When the reaction Al(NH2)* + F* + NH3(g) → Al(NH2)2* + HF(g) at a top Al atom (originally bonded to 3 F and 3 O) on fluorine-passivated α-Al2O3(0001) with 10.2 fluorine atoms per nm² (with surface reconstruction, 1.37 nm² surface cell) is calculated with RPBE//r2SCAN+rVV10 (remark: not checked against measurements; the surface has many rebuilt forms, and lower ones may exist), the ΔE_uptake of the ligand is 0.36 eV. We ran r2SCAN+rVV10//rev-vdW-DF2 on H2O2 on Rh(111) with 3.0 preadsorbed CH2CHCH2 per nm² (A = 1.01 nm²) (remark: the same calculation in rev-vdW-DF2 missed its lab check on clean surfaces; the slab's lower magnetic state isn't used) and found that its adsorption energy E_ads (negative = bound) is -0.76 eV.